Relaxed structures from a DFT study of a free-standing 0.78 nm diameter [110] nanowire of ScAl (Pm-3m); 12 atoms per repeat

They can include metastable forms, forms that only their symmetry keeps from distorting, and reference structures, such as a clean host or a free molecule. Many lattices were held, and may come from another functional.

A wire (6 Al and 6 Sc atoms), relaxed in PBEsol:
12
Lattice="4.7708 0 0 0 18.6 0 0 -9.3 16.1081" pbc="T F F"
Al 0 4.548 4.668
Sc 2.385 4.416 6.02
Sc 0 6.866 6.181
Sc 0 2.265 6.302
Al 2.385 1.801 7.793
Al 0 4.67 7.893
Al 2.385 6.58 7.91
Sc 0 2.1 9.373
Sc 0 7.216 9.431
Sc 2.385 4.065 9.455
Al 0 4.787 10.794
Al 2.385 6.487 10.828

A wire (6 Al and 6 Sc atoms), relaxed in r2SCAN:
12
Lattice="4.7708 0 0 0 18.6 0 0 -9.3 16.1081" pbc="T F F"
Al 0 4.535 4.69
Sc 2.385 4.423 6.016
Sc 0 6.912 6.152
Sc 0 2.199 6.268
Al 2.385 1.749 7.806
Al 0 4.685 7.863
Al 2.385 6.619 7.905
Sc 0 2.068 9.382
Sc 2.385 4.084 9.432
Sc 0 7.247 9.469
Al 0 4.794 10.801
Al 2.385 6.486 10.864

A wire (6 Al and 6 Sc atoms, net moment 1.5 μB), relaxed in r2SCAN:
12
Lattice="4.7708 0 0 0 18.6 0 0 -9.3 16.1081" pbc="T F F"
Al 0 4.557 4.689
Sc 2.385 4.37 6.013
Sc 0 2.178 6.23
Sc 0 6.92 6.175
Al 2.385 1.844 7.775
Al 0 4.662 7.856
Al 2.385 6.589 7.9
Sc 0 2.088 9.405
Sc 2.385 4.083 9.468
Sc 0 7.222 9.456
Al 0 4.78 10.824
Al 2.385 6.508 10.859
